{"formula": "tetragonal CuRh2Se4", "sg": "I41/amd", "case": "neutral Rh antisite on the Cu site (RhCu), periodic cell with 28 atoms", "xc": "r²SCAN", "density of electronic states g(E) within roughly 0.4 eV on either side of the Fermi level [states/eV per atom]": 0.466}
{"formula": "monoclinic Ta2NbGe3Si3", "sg": "C2", "case": "(001) slab, film thickness 13.4 Å", "xc": "PBE", "average nearest-neighbor distance [Å]": 2.601, "distance between the top and bottom atomic planes of the slab [Å]": 11.69, "shortest interatomic distance [Å]": 2.533}